Simulation summary

| Compound | Case | Theory | O–I distance [Å] |
|---|---|---|---|
| gaseous IO | name: iodine monoxide | ωB97X-D3(BJ) | 1.864 |